Computed values

Within r2SCAN, a (113)-oriented surface of zirconium copper silicide (ZrCuSi2) in P4/nmm is found to have a surface energy of 1.64 J/m².